DFT results

r2SCAN meta-GGA gives orthorhombic NiRhSn2 (space group Pnnm, #58) a formation energy of -0.34 eV/atom.

r2SCAN meta-GGA gives tetragonal Ca3Ni4B4N3 (space group I4/mmm, #139) an interband ε2 (3 eV) of 8.4 and an interband ε2 (5 eV) of 4.7.

r2SCAN meta-GGA predicts that orthorhombic Ca2Au3Sn (space group Fmmm, #69) has a unscreened plasma energy of free electrons of 4.58 eV, a least unscreened plasma energy over polarisations of 3.86 eV, a lowest plasmon of 2.10 eV, a width of clear window above plasmon of 0.00 eV, a plasmonic quality −ε1/ε2 at 633 nm of 1.2 and a sunlight absorbed by an opaque piece of 34 %.

r2SCAN+rVV10 gives BaLaAlTe4 (space group P21/m) a hole mass (along b) of 0.19 m_e, a hole mass (normal to the bc plane) of 1.6 m_e and a hole mass (along c) of 2.2 m_e.

HSE06 hybrid DFT gives monoclinic AgBr2Cl6 (space group C2/c, #15) a theoretical band gap of 1.37 eV.

r2SCAN meta-GGA predicts that Pd6PtAu3 (space group Pbam) has a magnetisation of 0.11 T and a spin polarisation at Fermi level of -40 %.

r2SCAN meta-GGA predicts that tetragonal Cr2As (space group P4/nmm, #129) has an electrons per atom (filled shells, Cr 3d) of 5.0, a band centre from the Fermi level (filled shells, Cr 3d) of -2.26 eV, an electrons per atom (filled shells, As 4s) of 1.6, a band centre from the Fermi level (filled shells, As 4s) of -12.09 eV, an electrons per atom (filled shells, As 4p) of 4.0 and a band centre from the Fermi level (filled shells, As 4p) of -4.31 eV.

r2SCAN+rVV10 predicts that triclinic ordered TcSe0.5S1.5 (space group P-1, #2) has a hole density of states mass of 2.4 m_e, an effective density of valence states at 300 K of 9e+19 per cm³ and a distance to the next valence band of 0.26 eV.

r2SCAN meta-GGA predicts that cubic LiRhZnSn (space group F-43m, #216) has a states at the Fermi level of 0.35 per eV per atom.

r2SCAN meta-GGA gives Na5Co3F12 (space group P-62m) a mean spins with what they induce (Co) of 3.33 μB.

r2SCAN with spin–orbit coupling gives orthorhombic Ca2ZnBi2 (space group Cmc21, #36) a r2SCAN gap with the coupling of 0.00 eV.

r2SCAN meta-GGA predicts that tetragonal Mg4AgAu5 (space group P4/mmm, #123) (remark: metallic, and in good metals electrons carry most of the heat) has a bulk over shear modulus of 3.48, a longitudinal sound speed of 3.45 km/s, a transverse sound speed of 1.57 km/s, a mean sound speed of 1.77 km/s, a Debye temperature of 204 K and a minimum lattice thermal conductivity of 0.55 W/(m K).